First-principles data

[r2SCAN+D3(BJ)] ordered HfS1.2Se0.4Te0.4 (space group No. 8): unit-cell parameter a = 22.74 Å, lattice parameter b = 3.723 Å, c-axis length = 9.191 Å
[r²SCAN] Al4LaNb2 (space group No. 139), vanadium replacing Nb, 1 out of 8: unit-cell parameter a = 7.029 Å, c-axis length = 5.438 Å, doped-site bond distance d_avg, averaged over the 10 nearest neighbours = 2.813 Å, per-atom volume change ΔV/V0 = -1.074 %
[r²SCAN] AgBr3Rb2 (space group No. 62): unit-cell parameter a = 9.624 Å, lattice parameter b = 4.679 Å, c-axis length = 18.77 Å
[r²SCAN] C4CoCsO4 (space group No. 82), N replacing O, 1 out of 16: unit-cell parameter a = 8.412 Å, c-axis length = 5.326 Å, average distance from the dopant site to its nearest neighbor = 1.169 Å, per-atom volume change ΔV/V0 = 1.535 %
[PBEsol] CoNi5 (space group No. 10): unit-cell parameter a = 4.247 Å, lattice parameter b = 2.440 Å, c-axis length = 6.002 Å, calculated density = 9.409 g/cm³, mean nearest-neighbour (NN) spacing = 2.437 Å, β angle of the conventional unit cell = 90.24 °
[r²SCAN] famatinite Cu3S4Sb (space group No. 121), P replacing Sb, 1 out of 4: unit-cell parameter a = 5.326 Å, c-axis length = 10.61 Å, doped-site bond distance d_avg, averaged over the 4 nearest neighbours = 2.119 Å, per-atom volume change ΔV/V0 = -2.851 %
[PBEsol] AlFeGa4 (space group No. 140), Cd replacing Al, 1 out of 4: unit-cell parameter a = 6.203 Å, c-axis length = 9.732 Å, doped-site bond distance d_avg, averaged over the 2 nearest neighbours = 2.557 Å, per-atom volume change ΔV/V0 = 2.263 %
[r²SCAN] CaGaPdSr (space group No. 5): unit-cell parameter a = 4.402 Å, lattice parameter b = 11.44 Å, c-axis length = 4.400 Å
[r2SCAN+D3(BJ)] IrNiSe4 (space group No. 12): unit-cell parameter a = 11.79 Å, lattice parameter b = 3.628 Å, c-axis length = 6.264 Å
[PBEsol] Hf6Fe5Rh (space group C2/m), Zr substituting for Hf (next to 6 Fe, 6 Hf and 2 Rh), 1 in 12: unit-cell parameter a = 7.667 Å, lattice parameter b = 13.24 Å, c-axis length = 4.420 Å, doped-site bond distance d_avg, averaged over the 14 nearest neighbours = 2.901 Å, per-atom volume change ΔV/V0 = 0.228 %
[r2SCAN+D3(BJ)] HfSe8TaZr2 (space group No. 12): unit-cell parameter a = 25.58 Å, lattice parameter b = 3.692 Å, c-axis length = 6.409 Å
[r²SCAN] beta-mercuric sulfide, O replacing S, 6.25% O doping: unit-cell parameter a = 5.880 Å, doped-site bond distance d_avg, averaged over the 4 nearest neighbours = 2.295 Å, per-atom volume change ΔV/V0 = -2.454 %